Formula & System & Functional & Remark & Result \\
\hline
methylated a-SiO2 slab modeling SiOCH, bearing 2.8 Si-CH3 groups and 1.4 OH groups per nm² & reaction OH* + ethanedithiol → C2H5S2* + H2O (ethanedithiol = 1,2-ethanedithiol), 1.45 nm² cell, gas at 10 Pa & transition-state theory on r2SCAN+rVV10 & this method missed its lab check on sticking probabilities; a lower path may exist; one patch of a glass that a learned potential made; the slab may have a lower form; with estimated vibrations & Arrhenius activation energy at 250 °C, relative to the adsorbed state 1.69 eV; log10(ν / s⁻¹) of the reaction out of the adsorbed state at 250 °C 11.8; log10 of the forward rate constant from the adsorbed state (s⁻¹) at 250 °C -4.4; log10(k_−1/s⁻¹) for the reverse step at 250 °C 3.9; log10 of the reaction probability at 250 °C -14.2 \\
a-InGaZnO4 (low density, 5.53 g/cc) & Ga atom (bonded to 4 O at 1.84 to 1.97 Å), defect-free, quenched sample 5 & HSE06 on r2SCAN geometries & such values missed their lab check; a learned potential made the glass & quadrupole interaction constant C_Q of the ⁷¹Ga nucleus -24.9 MHz \\